DFT results

| Compound | Space group | System | Theory | Result |
|---|---|---|---|---|
| (21-30) yttrium indium oxide surface | No. 185 | - | r2SCAN+rVV10 | γ_surf 1.35 J/m² |
| Mg3MnO4 | No. 139 | V_O[0] center | r2SCAN+U | net magnetic moment of the vacancy supercell relative to the pristine supercell 0.00 μB |
| CaSnSe2 | No. 141 | - | DFT-HSE06 | calculated direct gap E_g^dir 0.96 eV; calculated band gap including spin-orbit coupling 0.85 eV |
| Sr2Ca(BO3)2 | C2/c | - | DFT-HSE06 | net spin moment 0.00 μB/atom |
| Cu2HgSnSe2S2 | No. 5 | - | QSGW with the vertex | minimum vertical gap E_g,dir at the vertex-corrected QSGW level 0.74 eV |
| (0001) D019 Fe3Sn surface | - | - | the study of adsorption in BEEF-vdW (on RPBE's structures) | BEEF-vdW ensemble spread of the O* binding energy 0.22 eV |
| Th2Al | I4/mcm | (101) surface | DFT-r2SCAN | E_vac − E_F 3.14 eV |
| Y2GaGe2 | Immm | (110) surface | DFT-r2SCAN | E_vac − E_F 4.27 eV |
| CaNbO4 | No. 2 | - | DFT-HSE06 | calculated electronic band gap 4.69 eV |
| YCrO4F | P21/c | - | DFT-HSE06 | calculated electronic band gap 3.92 eV |
| Fe3Al | Fm-3m | (110) surface | DFT-r2SCAN | r²SCAN adsorption energy of H -0.77 eV; r²SCAN adsorption energy of S -2.51 eV; r²SCAN adsorption energy difference ΔE_H* − ΔE_S* 1.73 eV |
| Ca2NiIn8 | No. 123 | - | DFT-r2SCAN | calculated density 6.78 g/cm3; energy relative to the most stable decomposition products 23 meV atom⁻¹; cohesive energy 2.90 eV per atom; total density of states (TDOS) at E_F 0.41 per eV per atom |
| Ga2Si2O7 | P21/c | - | DFT-r2SCAN | calculated electronic band gap 4.62 eV |
| Y-124 (Y-124) | - | - | DFT-r2SCAN | G 51 GPa; E-modulus 133 GPa |
| (2 0 1) Nd3GaC3 surface | No. 51 | - | r2SCAN+D4 | γ_surf 1.41 J/m² |
| Sc2PtGe | Fm-3m | - | DFT-r2SCAN | atomic volume 18.3 Å³/atom |
| TcRu3 | No. 194 | - | DFT-r2SCAN | ΔH_f -0.07 eV per atom |
| CaGeI4 | No. 12 | - | HSE06+D3 | atomic volume 36.0 Å³/atom |
| Mg4HgS5 | No. 36 | - | DD-RSH-CAM | bandgap calculated with the DD-RSH-CAM functional 4.23 eV |
| Ba2Sr(BO3)2 | No. 12 | - | DFT-r2SCAN | net spin moment 0.00 μB/atom |
| CaZr2Ir2 | I4/mmm | - | DFT-r2SCAN | calculated density 10.11 g/cm3; energy relative to the most stable decomposition products 166 meV atom⁻¹; cohesive energy 6.14 eV per atom; total density of states (TDOS) at E_F 0.64 per eV per atom |
| Na6Ni3MnSb2O12 | P2 | (11-1) surface | r2SCAN+U | γ_surf 1.04 J/m² |
| ZnGeAsP | No. 24 | - | DFT-r2SCAN | static permittivity ε_s in the screened Coulomb potential of a point charge 13.4 |
| Rb2Te3 | Pnma | - | an optimally tuned hybrid (PBE-based, with a spin-orbit correction) | calculated direct–fundamental bandgap difference (optimally tuned hybrid functional) 0.15 eV |